GGA-PBEsol predicts that the band of the bend of OH bonded to Si (mixed with the motion of the slab's own bonds; the 3rd highest in wavenumber of 3 such; one mode per cell) at the reacting site before the step O-H* + SiMe3(NMe2) → O-SiMe2(NMe2)* + CH4 on amorphous SiO2 with a surface OH density of 4.1 nm⁻² (1.5 nm² per periodic cell) (remark: not checked against measurements; one small patch, and a learned potential made the glass; less sure, as it couples to atoms that were held) has an IR band intensity per simulation cell (electric field along the surface normal) of 14 km/mol.